Computed values

HSE06 ΔSCF on r²SCAN+rVV10 geometries predicts that a surface Al atom (bonded to 3 O, H and Cl; 1.9 Å below the adsorbate-free surface's top heavy atom) beside the adsorbed product of the step O-H* + SiH2(NEt2)2 → O-SiH2(NEt2)* + HNEt2 on α-Al2O3(0001) chlorinated to 5.1 terminal Cl and 5.1 bridging OH per nm² (0.73 nm⁻² coverage) (remark: its lab check passed, but had no case like this; the product may have lower forms) has an Al 2p3/2 core-level shift with respect to the substrate line of 0.14 eV.